Computed values

Mg5ZnO6 (P31m, #157) (+2% biaxial strain parallel to (10-10)) was studied in rigid-ion Morse (force field), where its total energy per atom referenced to zero strain equals 3.864 meV atom⁻¹ and its mean in-plane stress σ∥ (positive = tensile) equals 2.731 GPa.
Ru3Co3Ni (R3m) was studied in MACE-MPA-0 (machine-learned potential), where its lowest ω_opt(Γ) (< 0 if imaginary) equals 58.20 cm^-1.